Calculated properties

| compound | space group | functional | formation energy [eV per atom] |
|---|---|---|---|
| Mn2FeTaO6 | P1 | r2SCAN | -2.29 |